First-principles data

Calculations on ordered Sc₀.₅Al₀.₅N [Cm] with DFT (LDA) (remark: doubtful: it includes the strain energy of another functional's geometry) yield a formation energy referenced to the P63mc phases of AlN and ScN of 119.5 meV/atom.